Relaxed structures from a DFT study of interstitial Ni at the P core of the perfect 60° dislocation in GaP (F-43m)

They can include metastable forms and reference structures, such as a clean host or a free molecule. Learned potentials proposed many of the starting structures, and made any amorphous part.

The defect in the dipole's cell (Ga288NiP288, charge +1, net moment 1 μB), relaxed in r2SCAN:
577
Lattice="18.2202 -18.9769 -0.8794 21.7806 18.9769 0.4988 0 0 15.4207" pbc="T T T"
P 23.851 -0.412 -0.219
P 22.121 -3.561 0.009
Ga 17.621 -2.763 -0.006
Ga 24.337 -2.754 0.012
Ga 22.285 -5.93 0.132
P 15.47 -3.602 0.076
P 19.859 -16.207 0.187
Ga 15.507 -15.414 0.242
Ga 22.15 -15.407 0.187
P 22.304 -13.035 0.219
Ga 24.573 -12.261 0.249
Ga 17.869 -12.245 0.244
P 17.909 -9.884 0.247
P 24.623 -9.868 0.224
Ga 20.124 -9.086 0.207
P 20.068 -6.719 0.151
P 26.88 -6.641 0.198
Ga 15.638 -5.952 0.206
P 29.165 -3.289 0.18
P 15.655 -13.056 0.3
Ga 26.878 -9.063 0.264
Ga 29.133 -5.751 0.26
Ga 13.53 -9.122 0.356
P 13.473 -6.793 0.359
Ga 11.225 -2.987 0.417
P 10.752 -0.722 0.375
P 11.332 -9.896 0.476
Ga 31.62 -2.63 0.47
Ga 9.102 -6.126 0.577
P 38.884 -0.416 0.634
P 6.885 -6.785 0.686
P 9.099 -3.829 0.689
P 32.247 -0.309 0.703
Ga 34.558 0.428 0.663
Ga 4.984 -2.751 0.829
P 35.066 2.76 0.8
Ga 33.123 6.768 0.919
P 5.552 -0.432 1.021
Ga 7.901 0.341 1.036
Ga 1.158 0.427 1.012
Ga 30.909 3.812 0.961
P 30.899 6.108 1.017
P 8.508 2.661 1.127
P 28.752 3.006 1.114
Ga 28.67 9.876 1.117
P 10.89 5.791 1.226
Ga 26.501 6.806 1.194
P 13.137 9.094 1.24
P 26.464 9.131 1.212
Ga 10.93 3.344 1.252
P 24.341 5.951 1.307
Ga 13.136 6.671 1.293
P 19.878 9.083 1.331
Ga 15.393 9.883 1.308
Ga 22.094 9.887 1.304
P 22.148 12.249 1.331
P 15.451 12.275 1.312
Ga 24.364 13.064 1.289
P 15.637 2.734 1.429
Ga 17.85 3.551 1.45
Ga 24.466 3.601 1.366
P 17.703 5.921 1.367
Ga 19.919 6.717 1.359
Ga 17.722 13.039 1.352
P 17.914 15.408 1.411
P 24.537 15.422 1.366
Ga 20.197 16.216 1.417
P 13.898 -0.504 1.543
P 22.318 2.754 1.457
Ga 16.042 0.38 1.619
P 20.527 -0.419 1.687
P 27.16 -0.336 1.706
Ga 22.696 0.408 1.668
P 18.759 -3.569 1.943
Ga 20.947 -2.766 1.908
P 25.573 -3.508 1.984
Ga 14.362 -2.812 1.994
Ga 27.827 -2.652 2.036
Ga 29.071 0.873 1.961
Ga 18.789 -15.4 2.123
Ga 21.195 -12.242 2.148
P 21.244 -9.871 2.138
Ga 23.483 -9.081 2.14
P 16.747 -6.738 2.135
P 23.447 -6.701 2.077
Ga 18.938 -5.93 2.071
Ga 25.684 -5.891 2.102
P 16.544 -16.227 2.157
P 18.955 -13.037 2.165
Ga 14.602 -12.239 2.242
P 28 -9.909 2.208
Ga 16.812 -9.091 2.18
P 30.266 -6.61 2.217
P 14.618 -9.9 2.271
Ga 12.385 -6.056 2.314
P 12.283 -3.742 2.32
Ga 10.228 -9.158 2.422
Ga 32.556 -5.881 2.354
P 32.711 -3.493 2.404
P 10.204 -6.85 2.476
Ga 35.058 -2.749 2.463
Ga 5.843 -5.97 2.636
P 35.568 -0.413 2.58
Ga 37.853 0.408 2.569
P 5.934 -3.63 2.731
Ga 8.144 -2.963 2.661
Ga 31.361 0.694 2.672
Ga 34.105 3.644 2.747
P 34.18 5.971 2.824
P 2.215 -0.397 2.92
Ga 4.511 0.414 2.947
P 31.903 2.965 2.858
P 8.773 -0.698 2.987
P 5.018 2.753 2.992
Ga 7.365 3.491 3.043
Ga 29.807 6.835 2.967
P 29.776 9.143 3.022
Ga 27.653 3.762 3.063
P 7.468 5.884 3.06
P 27.612 6.072 3.104
Ga 9.754 6.638 3.132
Ga 12.011 9.932 3.148
P 12.181 2.619 3.215
P 14.309 5.894 3.242
Ga 23.233 6.739 3.239
P 16.522 9.085 3.243
P 23.188 9.094 3.224
Ga 25.381 9.91 3.155
P 25.414 12.252 3.201
Ga 12.632 0.25 3.346
P 25.574 2.805 3.299
Ga 14.419 3.504 3.313
P 21.043 5.925 3.291
Ga 16.549 6.703 3.28
Ga 18.762 9.872 3.259
P 18.825 12.242 3.275
Ga 21.065 13.044 3.268
P 21.261 15.408 3.33
Ga 23.507 16.241 3.308
P 19.008 2.753 3.4
Ga 21.195 3.565 3.371
P 17.205 -0.423 3.59
P 23.849 -0.412 3.637
Ga 19.378 0.4 3.582
Ga 25.981 0.481 3.588
P 15.479 -3.604 3.939
P 22.12 -3.561 3.867
Ga 17.628 -2.765 3.854
Ga 24.336 -2.754 3.868
P 19.856 -16.208 4.041
Ga 22.142 -15.408 4.041
P 20.067 -6.719 4.008
Ga 22.284 -5.929 3.99
P 29.164 -3.291 4.034
Ga 15.507 -15.412 4.098
P 22.302 -13.037 4.075
Ga 24.572 -12.27 4.099
Ga 17.868 -12.244 4.101
P 17.907 -9.883 4.105
P 24.623 -9.875 4.077
Ga 20.123 -9.086 4.064
Ga 26.877 -9.068 4.116
P 26.88 -6.646 4.052
Ga 15.641 -5.953 4.065
Ga 29.132 -5.754 4.114
P 10.665 -0.666 4.119
P 15.653 -13.053 4.158
Ga 13.533 -9.129 4.217
P 13.48 -6.804 4.224
Ga 11.188 -2.934 4.243
P 11.334 -9.901 4.324
Ga 31.618 -2.631 4.325
Ga 9.107 -6.139 4.43
P 6.885 -6.789 4.537
P 9.097 -3.849 4.541
P 38.891 -0.417 4.482
Ga 34.555 0.429 4.517
P 32.244 -0.309 4.558
Ga 4.976 -2.752 4.682
P 35.065 2.762 4.656
Ga 1.17 0.425 4.849
Ga 30.909 3.81 4.815
Ga 33.124 6.765 4.77
P 5.521 -0.433 4.878
Ga 7.867 0.309 4.884
P 30.899 6.105 4.871
P 8.492 2.636 4.97
P 28.752 3.004 4.969
Ga 26.501 6.804 5.049
Ga 28.669 9.874 4.971
Ga 10.915 3.329 5.099
P 10.885 5.781 5.078
Ga 13.131 6.665 5.146
P 13.135 9.089 5.094
P 26.464 9.129 5.066
Ga 24.36 13.063 5.144
Ga 24.467 3.601 5.222
P 17.698 5.918 5.22
P 24.34 5.95 5.162
Ga 19.916 6.715 5.214
P 19.876 9.081 5.186
Ga 15.391 9.881 5.162
Ga 22.091 9.885 5.159
P 22.145 12.247 5.186
P 15.451 12.273 5.166
Ga 17.722 13.038 5.205
P 24.53 15.421 5.22
P 15.628 2.732 5.279
P 22.319 2.754 5.312
Ga 17.844 3.548 5.303
P 17.915 15.407 5.263
Ga 20.199 16.216 5.266
P 13.863 -0.506 5.383
P 20.529 -0.419 5.548
Ga 16.015 0.376 5.466
Ga 22.698 0.408 5.527
P 27.16 -0.338 5.561
P 18.759 -3.569 5.804
P 25.573 -3.51 5.838
Ga 14.352 -2.807 5.843
Ga 20.947 -2.766 5.767
Ga 29.072 0.871 5.818
P 23.448 -6.706 5.932
Ga 18.937 -5.929 5.929
Ga 27.827 -2.653 5.891
P 16.543 -16.229 6.012
Ga 18.789 -15.401 5.977
P 18.955 -13.038 6.021
Ga 21.196 -12.244 6.004
P 21.245 -9.873 5.994
Ga 16.81 -9.089 6.038
Ga 23.485 -9.088 5.995
P 16.746 -6.736 5.996
Ga 25.684 -5.894 5.956
Ga 14.601 -12.238 6.101
P 14.616 -9.898 6.135
P 27.999 -9.913 6.062
P 30.266 -6.612 6.071
P 12.263 -3.718 6.146
Ga 12.376 -6.038 6.16
Ga 32.555 -5.882 6.208
Ga 10.233 -9.175 6.273
P 10.21 -6.873 6.321
P 32.711 -3.494 6.258
Ga 35.057 -2.75 6.315
P 35.567 -0.414 6.431
Ga 37.851 0.407 6.414
Ga 5.84 -5.98 6.487
Ga 8.134 -2.983 6.501
Ga 31.362 0.695 6.529
P 5.925 -3.64 6.582
Ga 34.104 3.646 6.603
P 31.902 2.966 6.714
P 34.178 5.974 6.681
P 8.758 -0.716 6.824
P 2.192 -0.399 6.774
Ga 4.476 0.415 6.787
P 5.01 2.749 6.846
Ga 29.807 6.831 6.822
Ga 7.36 3.483 6.886
Ga 27.653 3.759 6.918
P 7.467 5.877 6.913
P 29.776 9.138 6.875
P 27.611 6.069 6.959
Ga 9.752 6.633 6.983
Ga 12.01 9.929 7.001
Ga 25.378 9.906 7.008
P 12.177 2.617 7.066
P 14.307 5.892 7.096
P 21.041 5.923 7.145
Ga 16.547 6.701 7.135
Ga 23.232 6.737 7.093
P 16.52 9.083 7.098
P 23.185 9.091 7.078
Ga 18.76 9.87 7.113
P 18.822 12.241 7.129
P 25.41 12.247 7.054
Ga 21.061 13.042 7.122
Ga 12.617 0.251 7.199
P 25.574 2.804 7.155
Ga 14.417 3.503 7.165
Ga 21.193 3.562 7.224
P 21.253 15.406 7.184
Ga 23.497 16.237 7.158
P 19.007 2.752 7.252
P 17.189 -0.421 7.44
Ga 19.367 0.398 7.435
Ga 25.982 0.48 7.444
P 23.851 -0.413 7.493
P 22.122 -3.562 7.722
Ga 17.617 -2.762 7.709
Ga 24.338 -2.755 7.724
Ga 22.286 -5.931 7.844
P 15.463 -3.595 7.795
P 19.854 -16.21 7.898
Ga 22.145 -15.411 7.898
P 22.303 -13.04 7.932
P 24.625 -9.882 7.933
Ga 20.124 -9.087 7.919
P 20.069 -6.72 7.863
P 26.88 -6.647 7.907
Ga 15.633 -5.946 7.922
P 29.165 -3.291 7.889
Ga 15.507 -15.416 7.953
P 15.655 -13.058 8.013
Ga 24.576 -12.28 7.957
Ga 17.869 -12.246 7.956
P 17.908 -9.885 7.959
Ga 26.878 -9.07 7.97
Ga 29.133 -5.754 7.969
P 10.645 -0.672 7.964
Ga 13.525 -9.111 8.074
P 13.465 -6.779 8.082
Ga 11.186 -2.937 8.086
P 11.331 -9.895 8.187
Ga 31.62 -2.631 8.179
Ga 9.111 -6.178 8.271
P 38.872 -0.419 8.334
P 6.882 -6.801 8.387
P 9.109 -3.894 8.357
P 32.248 -0.31 8.414
Ga 34.56 0.428 8.372
Ga 4.961 -2.767 8.526
P 35.065 2.761 8.511
Ga 33.124 6.769 8.63
P 5.484 -0.441 8.72
Ga 7.802 0.318 8.671
Ga 1.14 0.428 8.695
Ga 30.909 3.812 8.672
P 30.899 6.108 8.728
P 8.492 2.622 8.815
P 28.752 3.006 8.825
Ga 28.667 9.864 8.824
P 10.884 5.781 8.933
Ga 26.499 6.8 8.903
P 13.135 9.089 8.949
P 26.461 9.123 8.919
Ga 10.924 3.331 8.952
P 24.338 5.947 9.016
Ga 13.133 6.666 9.002
P 19.875 9.08 9.04
Ga 15.391 9.88 9.017
Ga 22.09 9.882 9.013
P 22.141 12.244 9.04
P 15.449 12.272 9.021
Ga 24.355 13.056 8.997
P 15.633 2.736 9.13
Ga 24.465 3.598 9.076
P 17.7 5.919 9.074
Ga 19.917 6.714 9.068
Ga 17.72 13.036 9.059
P 17.91 15.406 9.118
P 24.518 15.414 9.071
Ga 20.192 16.214 9.12
P 13.847 -0.495 9.243
P 22.316 2.752 9.167
Ga 17.848 3.549 9.156
Ga 16.011 0.379 9.321
P 20.526 -0.42 9.399
P 27.162 -0.337 9.417
Ga 22.695 0.406 9.38
Ga 20.946 -2.767 9.619
P 18.758 -3.569 9.655
P 25.574 -3.51 9.694
Ga 14.342 -2.798 9.705
Ga 27.829 -2.653 9.746
Ga 29.073 0.872 9.672
Ga 18.788 -15.403 9.833
P 21.246 -9.873 9.848
Ga 23.485 -9.087 9.848
P 16.746 -6.737 9.846
P 23.449 -6.705 9.786
Ga 18.937 -5.93 9.782
Ga 25.685 -5.893 9.811
P 16.543 -16.23 9.868
P 18.955 -13.04 9.876
Ga 21.195 -12.244 9.859
P 28 -9.911 9.917
Ga 16.811 -9.09 9.891
P 30.266 -6.61 9.926
Ga 14.601 -12.239 9.953
P 14.616 -9.898 9.982
Ga 12.363 -6.013 10.025
P 12.239 -3.681 10.021
Ga 10.231 -9.163 10.138
Ga 32.556 -5.881 10.064
P 32.712 -3.493 10.114
P 10.201 -6.856 10.191
Ga 35.059 -2.749 10.173
Ga 5.835 -5.999 10.337
Ga 8.139 -3.081 10.31
P 35.569 -0.414 10.29
Ga 37.854 0.406 10.278
P 5.913 -3.66 10.425
Ga 31.363 0.694 10.383
P 8.721 -0.802 10.537
Ga 34.104 3.645 10.458
P 34.179 5.973 10.537
P 2.151 -0.401 10.621
Ga 4.411 0.421 10.599
P 31.903 2.966 10.569
P 5.014 2.736 10.708
Ga 7.383 3.456 10.742
Ga 29.807 6.834 10.679
P 29.776 9.143 10.733
Ga 27.653 3.762 10.774
P 7.472 5.86 10.773
P 27.611 6.072 10.815
Ga 9.756 6.636 10.839
P 12.195 2.657 10.929
Ga 23.231 6.734 10.948
P 23.182 9.087 10.934
Ga 12.012 9.933 10.856
Ga 25.376 9.899 10.862
P 25.403 12.239 10.908
P 25.574 2.805 11.01
Ga 14.438 3.518 11.02
P 14.315 5.904 10.952
P 21.04 5.921 11.001
Ga 16.554 6.706 10.989
P 16.523 9.087 10.953
Ga 18.762 9.871 10.968
P 18.821 12.241 10.984
Ga 21.059 13.039 10.977
P 21.244 15.404 11.039
Ga 23.486 16.229 11.01
Ga 12.648 0.308 11.073
P 19.005 2.751 11.108
Ga 21.192 3.561 11.08
P 17.19 -0.422 11.291
P 23.851 -0.412 11.346
Ga 19.368 0.398 11.288
Ga 25.982 0.481 11.298
P 15.468 -3.6 11.642
P 22.121 -3.562 11.575
Ga 17.621 -2.764 11.56
Ga 24.337 -2.755 11.578
P 20.068 -6.72 11.716
Ga 22.286 -5.93 11.698
P 29.166 -3.29 11.745
P 10.595 -0.634 11.729
P 19.855 -16.207 11.754
Ga 15.507 -15.415 11.808
Ga 22.143 -15.412 11.756
P 22.304 -13.04 11.785
Ga 24.575 -12.274 11.808
Ga 17.869 -12.246 11.81
P 17.909 -9.885 11.813
P 24.625 -9.878 11.785
Ga 20.124 -9.086 11.773
Ga 26.878 -9.067 11.826
P 26.881 -6.645 11.762
Ga 15.636 -5.951 11.773
Ga 29.133 -5.753 11.824
P 15.654 -13.056 11.866
Ga 13.528 -9.12 11.922
P 13.47 -6.79 11.924
P 11.332 -9.896 12.043
Ga 11.162 -2.927 11.985
Ga 31.62 -2.631 12.035
Ga 9.105 -6.147 12.148
P 6.882 -6.787 12.249
P 9.08 -3.85 12.249
P 38.884 -0.418 12.198
Ga 34.558 0.428 12.229
P 32.247 -0.309 12.269
Ga 4.918 -2.856 12.384
Ga 7.495 -0.063 12.352
P 35.066 2.761 12.367
Ga 30.909 3.812 12.527
Ga 33.123 6.768 12.485
P 5.273 -0.515 12.574
Ga 1.157 0.43 12.574
P 30.899 6.108 12.583
P 8.578 2.733 12.707
P 28.752 3.006 12.68
Ga 28.669 9.873 12.683
Ga 10.973 3.417 12.822
P 10.913 5.838 12.796
Ga 26.501 6.804 12.76
P 13.145 9.109 12.806
P 26.463 9.129 12.776
Ga 24.466 3.601 12.932
P 17.699 5.917 12.931
P 24.34 5.95 12.872
Ga 13.156 6.695 12.861
Ga 19.916 6.712 12.925
P 19.872 9.077 12.897
Ga 15.4 9.892 12.874
Ga 22.086 9.875 12.87
P 22.131 12.234 12.897
P 15.455 12.281 12.877
Ga 17.724 13.041 12.916
Ga 24.343 13.033 12.854
P 24.482 15.385 12.929
P 15.631 2.736 12.991
P 22.317 2.753 13.022
Ga 17.847 3.548 13.014
P 17.915 15.409 12.975
Ga 20.198 16.216 12.981
P 13.846 -0.499 13.096
Ni 9.473 0.756 13.055
Ga 16.011 0.378 13.171
Ga 22.697 0.407 13.234
P 20.528 -0.419 13.252
P 27.161 -0.337 13.272
P 18.758 -3.569 13.508
P 25.574 -3.509 13.548
Ga 20.946 -2.767 13.473
Ga 29.073 0.872 13.526
P 23.449 -6.704 13.641
Ga 18.938 -5.93 13.636
Ga 14.351 -2.808 13.551
Ga 27.828 -2.652 13.601
P 16.544 -16.229 13.723
Ga 18.788 -15.401 13.691
P 18.956 -13.038 13.731
Ga 21.196 -12.243 13.713
P 21.246 -9.872 13.702
Ga 16.812 -9.091 13.745
Ga 23.485 -9.086 13.702
P 16.747 -6.738 13.7
Ga 25.685 -5.892 13.666
Ga 14.601 -12.238 13.807
P 14.617 -9.898 13.835
P 28.002 -9.899 13.775
P 30.268 -6.606 13.783
Ga 12.374 -6.042 13.866
Ga 32.558 -5.878 13.92
P 12.261 -3.718 13.862
Ga 10.229 -9.162 13.992
P 10.202 -6.855 14.049
P 32.713 -3.492 13.97
Ga 35.059 -2.748 14.029
P 35.57 -0.413 14.145
Ga 37.855 0.407 14.135
Ga 5.853 -5.965 14.203
Ga 8.168 -2.936 14.214
Ga 31.363 0.695 14.239
P 5.95 -3.617 14.295
Ga 34.104 3.645 14.313
P 31.902 2.965 14.424
P 34.179 5.973 14.392
P 2.187 -0.396 14.498
Ga 29.807 6.834 14.534
P 8.91 -0.665 14.601
Ga 4.466 0.435 14.571
P 5.032 2.755 14.552
Ga 7.394 3.511 14.619
Ga 27.653 3.762 14.629
P 7.471 5.9 14.63
P 29.775 9.143 14.589
P 27.611 6.072 14.67
Ga 9.758 6.652 14.704
Ga 12.014 9.938 14.715
Ga 25.384 9.912 14.721
P 12.192 2.623 14.79
P 14.315 5.897 14.81
Ga 16.553 6.704 14.848
Ga 23.234 6.74 14.804
P 16.523 9.086 14.809
P 23.189 9.095 14.79
Ga 18.763 9.871 14.826
P 18.823 12.242 14.842
P 25.419 12.256 14.766
Ga 21.062 13.042 14.837
P 25.574 2.806 14.865
Ga 14.429 3.506 14.886
Ga 21.194 3.564 14.936
P 21.043 5.925 14.856
P 21.252 15.407 14.9
Ga 23.496 16.236 14.884
Ga 12.66 0.251 14.957
P 19.007 2.753 14.965
P 17.194 -0.421 15.144
Ga 19.371 0.398 15.14
Ga 25.982 0.482 15.153
